Computed values

Bi1 Na1 Se2 (P3m1) was studied in GW (G0W0@LDA), where its calculated band gap equals 1.63 eV.